Within DD-PBE0 on HSE06 geometries, a B substitutional on Si complexed with a Cl substitutional on C in 4H-SiC (4H polytype, charge +1, spin 1/2, on the hexagonal site of C and the quasi-cubic site of Si, about C1 symmetry, nucleus: Si with 4 C at 1.89 to 1.90 Å and 1 Si at 2.64 Å, 2.64 Å from the atom with the most spin) (remark: the isotropic part lacks core polarization) is found to have an isotropic ²⁹Si hyperfine coupling a of -23.3 MHz and an axial ²⁹Si hyperfine coupling b (A∥ = a + 2b) of -1.31 MHz.
A substitutional Pt impurity complexed with the Li interstitial in diamond cubic Si [Fd-3m, No. 227] (charge 0, spin 1/2, about C1 symmetry, nucleus: Si with 1 Pt at 2.35 Å, 3 Si at 2.35 to 2.39 Å and 1 Li at 2.66 Å, 2.35 Å from the atom with the most spin) was studied in DD-PBE0 on HSE06 geometries (remark: the ground state is unsure; the isotropic part lacks core polarization), where its isotropic ²⁹Si hyperfine coupling a equals -54.7 MHz and its axial ²⁹Si hyperfine coupling b (A∥ = a + 2b) equals -13.3 MHz.
Within r²SCAN on HSE06 geometries, a C substitutional on Si complexed with a Ge substitutional on Si in β-Si3N4 (charge -1, spin 1/2, about C1 symmetry, nucleus: Si with 4 N at 1.72 to 1.75 Å, 2.75 Å from the atom with the most spin) (remark: the isotropic part lacks core polarization) is found to have an isotropic ²⁹Si hyperfine coupling a of -44.4 MHz and an axial ²⁹Si hyperfine coupling b (A∥ = a + 2b) of -2.14 MHz.
Within r²SCAN on HSE06 geometries, a S substitutional on O complexed with a vacant O site in alpha-quartz SiO2 (charge +1, spin 1/2, about C1 symmetry, nucleus: Si with 3 O at 1.61 to 1.62 Å and 1 S at 2.10 Å, 3.45 Å from the atom with the most spin) (remark: this charge is never the stable one; the isotropic part lacks core polarization) is found to have an isotropic ²⁹Si hyperfine coupling a of -32.7 MHz and an axial ²⁹Si hyperfine coupling b (A∥ = a + 2b) of -2.28 MHz.